DFT results

## hcp Ag [P63/mmc, no. 194], relaxed from hcp
DFT-PBE results
D(E) averaged from about 0.2 eV below to about 0.2 eV above EF: 0.293 states/eV per atom
mean Fermi velocity ⟨vF⟩: 13.12 10⁵ m/s
energy relative to the face-centred cubic (fcc) structure: 0.65 meV/atom